First-principles data

Q: What does DFT (PBEsol) give for a neutral vacancy on the Mo sublattice (v_Mo) in cubic CoMoV2 (space group Fm-3m) (32-atom supercell, referenced to the pure elements)?
A: The energy of formation is 1.79 eV.

Q: What does DFT (PBEsol) give for a (110) film of Au5CuBi4 (about 12 Å thick, with As for the outermost Bi)?
A: The calculated bandgap is 0.00 eV.

Q: What does DFT (PBEsol) give for tetragonal Ni2PtCo3(001) surface (space group I4_1/amd) (film thickness 10.5 Å)?
A: The work function is 4.83 eV.

Q: What does DFT (r2SCAN) give for monoclinic ordered Si0.5Ge0.25Sn0.25(100) surface (space group P2/m) (slab thickness 20.0 Å, H-passivated)?
A: The film thickness t between the outermost non-hydrogen atom centers is 17.75 angstrom and the smallest separation between two non-hydrogen atoms is 2.367 angstrom.

Task: estimate the DFT (PBEsol) result for tetragonal zircon VBiO4(100) surface (film thickness 11.0 Å).
Answer: calculated bandgap 2.48 eV

Task: estimate the DFT (PBEsol) result for monoclinic Al2GaCa2 (space group C2/m).
Answer: mean atomic volume 23.5 Å³/atom

Task: estimate the r²SCAN+SOC result for hexagonal Zn3AuPt2Y3(10-10) surface (space group P-62m) (film thickness 6.3 Å) (remark: doubtful: it includes the strain energy of another functional's geometry).
Answer: E_surf 1.54 J/m^2

Task: estimate the DFT (r2SCAN) result for monoclinic WSrBa2O6(010) surface (space group C2/m) (film thickness 6.0 Å).
Answer: E_surf 0.86 J/m^2

Q: What does DFT (r2SCAN) give for orthorhombic PbCa2(100) surface (space group Pnma) (film thickness 14.7 Å)?
A: The E_vac − E_VBM is 2.76 eV.

Q: What does DFT (r2SCAN) give for monoclinic CrTi5N6(010) surface (space group C2/m) (film thickness 8.9 Å) (remark: not the ground state)?
A: The total magnetic moment per atom is 0.15 μB/atom.

Task: estimate the r²SCAN+SOC result for a Ti atom occupying a Ta lattice site (TiTa) in orthorhombic FeTaSi (space group Pnma) (on 1 of 8 sublattice sites).
Answer: D(E) averaged from about 0.4 eV below to about 0.4 eV above EF 0.630 states/eV per atom

Task: estimate the r²SCAN+rVV10 result for a Li atom occupying a Ga lattice site (Li_Ga) in cubic GaIrV6 (space group Pm-3) (on 1 of 4 sublattice sites).
Answer: energy of substitution 2.70 eV

Task: estimate the r²SCAN+D3(BJ) result for a sheet of InSbSSe2 (space group P3m1) (1 layer) (remark: doubtful).
Answer: conduction band minimum below the vacuum level 4.38 eV

Task: estimate the r²SCAN+D3(BJ) result for a Sb atom occupying a Se lattice site (SbSe) (site 2 of 3) in trigonal Pt2HfS3Se3 (space group P3m1) (on 1 of 12 sublattice sites) (remark: doubtful).
Answer: net spin magnetisation per cell 0.333 μB and maximum atom-resolved spin moment 0.111 μB

Q: What does mBEEF give for a Cr atom occupying a Mo lattice site (CrMo) in scheelite-type MoCaO4 (on 1 of 4 sublattice sites) (remark: doubtful: it includes the strain energy of another functional's geometry)?
A: The energy of substitution is 2.22 eV.

Q: What does DFT (r2SCAN) give for a neutral vacancy on the O sublattice (v_O) (next to 2 Ti and 1 V) in monoclinic VTi2O5 (space group C2/c) (supercell of 32 atoms)?
A: The net spin magnetisation per cell is 12 μB and the maximum atom-resolved spin moment is 2.025 μB.

Task: estimate the HSE12s result for orthorhombic AlCuNi (space group Cmcm).
Answer: calculated bandgap 0.00 eV

Task: estimate the HISS result for a Ta atom occupying a vanadium lattice site (Ta_V) in tetragonal Mo7V (space group P4/mmm) (on 1 of 4 sublattice sites).
Answer: D(E) averaged from about 0.4 eV below to about 0.4 eV above EF 0.370 states/eV per atom

Q: What does hybrid DFT (HSE06) give for Cd substituting for In (next to 4 As) in In4AlN2As3 (space group Cm) (1 in 12)?
A: The energy of substitution is 0.65 eV.

Q: What does DFT (PBEsol) give for orthorhombic ordered Al0.75In1.25O3 (space group Imm2)?
A: The mean electronic dielectric constant ε∞ is 4.689 and the directionally averaged long-wavelength refractive index is 2.165.

Task: estimate the HSE12 result for a (11-20) film of TlLi2AsI6 (thickness ≈ 11 Å, indices referred to the ordered cell, Br substituted for the outermost I) (remark: doubtful: a label or description may not fit the structure that was computed).
Answer: calculated bandgap 2.64 eV

Task: estimate the BEEF-vdW result for orthorhombic RuNb7Ta (space group Imm2).
Answer: D(E) averaged from about 0.4 eV below to about 0.4 eV above EF 1.020 states/eV per atom

Q: What does DFT-LDA give for cubic Al2MnV(110) surface (space group F-43m) (film thickness 8.3 Å) (remark: doubtful)?
A: The work function is 4.56 eV.

Task: estimate the DFT (r2SCAN) result for a N atom occupying a C lattice site (NC) (3-fold site) in monoclinic Cr2Y2C3 (space group C2/m) (on 1 of 12 sublattice sites).
Answer: energy of substitution -1.42 eV

Q: What does DFT (PBEsol) give for the (010) surface of Ge2Si2C (space group Cm) (5.4 Å film)?
A: The E_surf is 1.37 J/m^2.

Q: What does SevenNet-l3i5 (machine-learned potential) give for a neutral vacancy on the Cs sublattice (VCs) in tetragonal IrCs2ClBr5 (space group I4mm) (36-atom supercell, referenced to the pure elements)?
A: The energy of formation is 4.01 eV.

Q: What does DFT (r2SCAN) give for the (100) surface of MgNb2S4 (space group Pnnm) (11.5 Å film)?
A: The work function is 4.63 eV.

Q: What does DD-r²SCANH give for monoclinic UCs2O2Cl4 (space group C2/m)?
A: The calculated maximum bandgap in the neighbourhood of the Fermi energy is 6.345 eV and the calculated E_LUMO − E_HOMO is 6.345 eV.

Task: estimate the BEEF-vdW result for a neutral vacancy on the Au sublattice (VAu) in cubic CuAuSi (space group F-43m) (supercell of 24 atoms) (remark: doubtful: the cell's symmetry or starting geometry may have kept it from a lower structure).
Answer: D(E) averaged from about 0.4 eV below to about 0.4 eV above EF 0.384 states/eV per atom

Task: estimate the DFT (r2SCAN) result for orthorhombic Ni2W(110) surface (space group Immm) (film thickness 10.6 Å).
Answer: work function 5.09 eV

Q: What does BEEF-vdW give for a Pt atom occupying a Ni lattice site (PtNi) in triclinic Ni4Ti5P4 (space group P-1) (on 1 of 8 sublattice sites)?
A: The D(E) averaged from about 0.4 eV below to about 0.4 eV above EF is 0.690 states/eV per atom.

Task: estimate the hybrid DFT (HSE06) result for the (100) surface of InAl2As3 (space group Pmn21) (12.3 Å film).
Answer: nearest-neighbor distance averaged over all atoms 2.473 angstrom, film thickness t from the outermost nuclear positions 11.12 angstrom and minimum distance between any two atoms 2.420 angstrom